Calculated properties

Cd2 Hg2 S1 Se2 Te1 in Amm2 by optB86b-vdW (remark: doubtful: it includes the strain energy of another functional's geometry) -> formation energy -0.31 eV per atom
Te5 Zr1 in Cmcm by rVV10 -> formation energy -0.43 eV per atom
Co1 Si2 Sn2 in C2/m by r2SCAN+rVV10 (remark: doubtful: it includes the strain energy of another functional's geometry) -> formation energy 0.16 eV per atom
Eu2Zn7Al in P-4m2 by SevenNet-0 (machine-learned potential) -> formation energy -0.30 eV per atom
RuCo2PdNi4 in Pmmm by r²SCAN (remark: doubtful: it includes the strain energy of another functional's geometry) -> formation energy 0.06 eV per atom
Hf1 Ir1 Ni1 Si2 in Cccm by SCAN (remark: doubtful: it includes the strain energy of another functional's geometry) -> formation energy -0.86 eV per atom
Ta5Fe in Cmmm by MACE-MPA-0 (machine-learned potential) -> formation energy -0.02 eV per atom
C8H6Br2N2 in Pca2_1 by MS-PBEl (remark: doubtful: it includes the strain energy of another functional's geometry) -> formation energy -0.02 eV per atom
Ba3 Ge1 O1 in Pm-3m by r²SCAN -> formation energy -1.49 eV per atom
Sn6BiAs in R3m by LDA (remark: doubtful: it includes the strain energy of another functional's geometry) -> formation energy 0.02 eV per atom
Gd1 O4 Sb1 in P2/c by SCAN+rVV10 (remark: doubtful: it includes the strain energy of another functional's geometry) -> formation energy -2.63 eV per atom
MgCdHg2S4 in Pmm2 by PET-OMAD-S (machine-learned potential) -> formation energy -0.60 eV per atom
LaMgHfAs3 in P21/m by r²SCAN -> formation energy -1.17 eV per atom
C3 Nb2 Ta2 in C2/m by r²SCAN -> formation energy -0.74 eV per atom
Ca1 Se4 Sr1 in P4/nbm by BLYP+D3 (remark: doubtful: it includes the strain energy of another functional's geometry) -> formation energy -1.50 eV per atom
Al7 Ni3 Pt2 Rh2 in P4/mmm by r²SCAN -> formation energy -0.90 eV per atom